DFT results

formula, case, functional, remark, "average Mo-S back-bond ICOHP before surface modification (bonds that stay intact, surface Mo that receives 3 added Cl) [eV]", "⟨ICOHP⟩ of intact Mo–S backbonds, after modification, surface Mo with 3 added Cl [eV]"
monolayer MoS2 with 11.5 S per nm² replaced by Cl, in-plane supercell area: 1.40 nm2, r2SCAN+rVV10, from a provisional projection, -3.46, -3.51